First-principles data

Q: What does MACE-MPA-0 (machine-learned potential) give for TiTaIr4 in F-43m?
A: The formation energy is -0.32 eV/atom.

Task: estimate the DFT-LDA result for InGaSSe in Pm (+1.5% uniaxial strain along [100]).
Answer: hole mass (harmonic mean over directions) 0.138 m_e

Q: What does GGA-PBEsol give for Ti6CN5 in No. 12?
A: The volume is 9.4 Å³/atom.

Task: estimate the PBE+D3(BJ) result for W3TaSe5Te3 in No. 6 (-1.5% strain applied along the [100] axis).
Answer: lattice constant a 5.791 Å, lattice constant b 3.408 Å, lattice constant c 13.17 Å, density 9.649 g/cm³, mean distance to the nearest neighbour 2.585 Å and shortest distance from Te to its first shell of neighbours 2.710 Å

Q: What does PET-OMAD-S (machine-learned potential) give for Ta3Hf2V3C8 in No. 6?
A: The formation energy is -0.66 eV/atom.

Task: estimate the GGA-PBE result for TiP-type hafnium phosphide.
Answer: density of states within about 0.2 eV of the Fermi level 0.246 states/eV per atom

Q: What does GGA-PBE give for MoSiAs in No. 129?
A: The volume is 15.6 Å³/atom.

Task: estimate the GGA-PBEsol result for Co4BC in No. 97 (NSP calculation).
Answer: lattice constant a 4.833 Å, lattice constant c 4.220 Å, density 8.711 g/cm³ and mean distance to the nearest neighbour 2.080 Å

Q: What does WC give for Sn2C3Si3 in No. 8 (+1.5% strain applied along the [001] axis)?
A: The density of states within about 0.2 eV of the Fermi level is 0.160 states/eV per atom.

Q: What does GGA-PBEsol give for Li2NiCl4 in Cmmm?
A: The largest spin moment on one atom is 1.451 μB.

Task: estimate the GW (G₀W₀@PBEsol) result for NaBeAs in P63/mmc.
Answer: theoretical smallest direct gap 2.155 eV

Q: What does GGA-PBEsol give for a two-dimensional structure of ordered W0.5Mo0.5S2?
A: The lattice constant a is 3.142 Å, the lattice constant b is 5.443 Å, the mean distance to the nearest neighbour is 2.394 Å and the height between the outermost atoms is 3.127 Å.